Simulation summary

[DFT-PBE] HfTiCr2N4 in P2/m: near-Fermi-level density of states (DOS, window half-width ≈ 0.2 eV) = 0.241 states/eV per atom, spin polarization around the Fermi energy = -74.71 %, largest on-site spin moment = 2.166 Bohr magnetons
[DFT-r2SCAN] TiNb4C2N3 in R-3m, at 2.5 GPa (remark: doubtful): near-Fermi-level density of states (DOS, window half-width ≈ 0.2 eV) = 0.377 states/eV per atom
[DFT-PBE] SnZnCu2O4 in P-3m1: near-Fermi-level density of states (DOS, window half-width ≈ 0.2 eV) = 0.655 states/eV per atom
[DFT-PBEsol] L12 GaNi3, on the lattice of Ni3Si: near-Fermi-level density of states (DOS, window half-width ≈ 0.2 eV) = 0.969 states/eV per atom, average Fermi velocity = 2.333 10⁵ m/s, spin polarization around the Fermi energy = -27.22 %, largest on-site spin moment = 0.212 Bohr magnetons
[optB88-vdW] InCuNi in P3m1: near-Fermi-level density of states (DOS, window half-width ≈ 0.2 eV) = 0.505 states/eV per atom, average Fermi velocity = 5.867 10⁵ m/s
[AM05] L12 Ni3Mn in Pm-3m: near-Fermi-level density of states (DOS, window half-width ≈ 0.2 eV) = 1.262 states/eV per atom, spin polarization around the Fermi energy = 18.84 %, largest on-site spin moment = 2.850 Bohr magnetons [observed: ordered moment 3.18 μB (for Mn, ordered alloy, average Mn moment)]
[DFT-PBE] HfTiFe2H2 in Amm2, -1.6% biaxial strain in the (001) plane: near-Fermi-level density of states (DOS, window half-width ≈ 0.2 eV) = 0.744 states/eV per atom, spin polarization around the Fermi energy = -15.40 %, elastic strain energy = 5.398 meV atom⁻¹, mean in-plane normal stress in the tension-positive convention = -5.308 GPa
[GFN1-xTB (tight binding)] SnSi4C3Ge2 in R3m: near-Fermi-level density of states (DOS, window half-width ≈ 0.2 eV) = 0.108 states/eV per atom
[rev-vdW-DF2] ZnCdO2 in P4/mmm, at 6 GPa: near-Fermi-level density of states (DOS, window half-width ≈ 0.2 eV) = 0.075 states/eV per atom
[DFT-r2SCAN] Cu3Au-type Cu3Pd, +2% biaxial strain in the (111) plane: near-Fermi-level density of states (DOS, window half-width ≈ 0.2 eV) = 0.333 states/eV per atom, average Fermi velocity = 7.136 10⁵ m/s, elastic strain energy = 8.818 meV atom⁻¹, mean in-plane normal stress in the tension-positive convention = 5.216 GPa
[PBE+D3(BJ)] AgHP2O6 in R32 (remark: doubtful): near-Fermi-level density of states (DOS, window half-width ≈ 0.2 eV) = 0.118 states/eV per atom
[DFT-r2SCAN] Cu2NiPt in Cm: near-Fermi-level density of states (DOS, window half-width ≈ 0.2 eV) = 0.750 states/eV per atom, average Fermi velocity = 3.211 10⁵ m/s, largest on-site spin moment = 0.610 Bohr magnetons
[PW91] Fe2YSi2 in I4/mmm: near-Fermi-level density of states (DOS, window half-width ≈ 0.2 eV) = 0.912 states/eV per atom
[DFT-PBE] PdAgCu2 in P4/mmm, on the lattice of AuAgCu2 (remark: doubtful: it relaxed to a cell whose proportions differ from the given one's by over 8%): near-Fermi-level density of states (DOS, window half-width ≈ 0.2 eV) = 0.266 states/eV per atom, average Fermi velocity = 8.529 10⁵ m/s
[DFT (LDA)] silver(I) phosphide (Ag3P) in Pmm2: near-Fermi-level density of states (DOS, window half-width ≈ 0.2 eV) = 0.305 states/eV per atom
[DFT-r2SCAN] NiNbGe2Si2 in C2, at 5 GPa: near-Fermi-level density of states (DOS, window half-width ≈ 0.2 eV) = 0.663 states/eV per atom
[PBE+D3(BJ)] MoNbS4 in P-6m2, +1.5% uniaxial strain along [11-20]: near-Fermi-level density of states (DOS, window half-width ≈ 0.2 eV) = 0.436 states/eV per atom, elastic strain energy = 2.034 meV atom⁻¹, uniaxial stress (tension positive) = 2.611 GPa
[DFT-PBE] TiRuSr2O6 in P4/mmm (remark: doubtful): near-Fermi-level density of states (DOS, window half-width ≈ 0.2 eV) = 0.369 states/eV per atom, spin polarization around the Fermi energy = 5.63 %, largest on-site spin moment = 0.104 Bohr magnetons
[rev-vdW-DF2] HfSnTe3S in Pm, +3% shear strain between [010] and [100] (remark: doubtful): near-Fermi-level density of states (DOS, window half-width ≈ 0.2 eV) = 0.222 states/eV per atom
[DFT-PBEsol] AlAuTe2 in P3m1, -1.2% biaxial strain in the (0001) plane: near-Fermi-level density of states (DOS, window half-width ≈ 0.2 eV) = 0.290 states/eV per atom, average Fermi velocity = 3.270 10⁵ m/s, elastic strain energy = 2.159 meV atom⁻¹, mean in-plane normal stress in the tension-positive convention = -0.941 GPa
[WC+SOC] HgY in Pm-3m: near-Fermi-level density of states (DOS, window half-width ≈ 0.2 eV) = 1.097 states/eV per atom, average Fermi velocity = 3.265 10⁵ m/s
[PW91] cubic scandium(III) nitride, +1.5% uniaxial strain along [001]: near-Fermi-level density of states (DOS, window half-width ≈ 0.2 eV) = 0.022 states/eV per atom
[DFT (LDA)] rock-salt columbium carbide: near-Fermi-level density of states (DOS, window half-width ≈ 0.2 eV) = 0.357 states/eV per atom, average Fermi velocity = 8.241 10⁵ m/s, Hill-averaged shear modulus GH = 229.1 GPa, Hill-averaged Young's modulus = 559.5 GPa, C11 = 750.8 GPa, C12 = 125.7 GPa [observed: shear modulus 167 GPa (average shear modulus), Young's modulus 580 GPa, C11 620 GPa (rock salt, single crystal), C12 200 GPa (rock salt, single crystal)]
[DFT-PBE] SnAgNa2 in P63/mmc: near-Fermi-level density of states (DOS, window half-width ≈ 0.2 eV) = 0.554 states/eV per atom
[BLYP] TiS in P-6m2 (remark: doubtful): near-Fermi-level density of states (DOS, window half-width ≈ 0.2 eV) = 0.212 states/eV per atom
[DFT-PBEsol] SnSTe, atomically thin sheet: near-Fermi-level density of states (DOS, window half-width ≈ 0.2 eV) = 0.283 states/eV per atom
[RPBE] AlRuMnTa in F-43m: near-Fermi-level density of states (DOS, window half-width ≈ 0.2 eV) = 0.854 states/eV per atom, average Fermi velocity = 2.045 10⁵ m/s, spin polarization around the Fermi energy = -89.50 %, largest on-site spin moment = 0.998 Bohr magnetons
[DFT (LDA)] Al2CuAg in P-6m2, +3% biaxial strain in the (10-10) plane: near-Fermi-level density of states (DOS, window half-width ≈ 0.2 eV) = 0.268 states/eV per atom, average Fermi velocity = 8.584 10⁵ m/s
[DFT-PBE] NbWO4 in Cmmm, -2.4% uniaxial strain along [100] (remark: doubtful: the average over energy may be far from the value at the Fermi level itself, and can even change the other way): near-Fermi-level density of states (DOS, window half-width ≈ 0.2 eV) = 0.496 states/eV per atom
[optB88-vdW] RuSi2 in Fm-3m: near-Fermi-level density of states (DOS, window half-width ≈ 0.2 eV) = 0.777 states/eV per atom, average Fermi velocity = 5.346 10⁵ m/s
[DFT (LDA)] GaInNSb in P3m1: near-Fermi-level density of states (DOS, window half-width ≈ 0.2 eV) = 0.250 states/eV per atom
[PBE+D3(BJ)] SnVSe4 in P2/m, +3.6% uniaxial strain along [001], other dimensions held: near-Fermi-level density of states (DOS, window half-width ≈ 0.2 eV) = 0.586 states/eV per atom, spin polarization around the Fermi energy = 39.94 %, largest on-site spin moment = 0.874 Bohr magnetons, elastic strain energy = 10.03 meV atom⁻¹, uniaxial stress (tension positive) = 3.831 GPa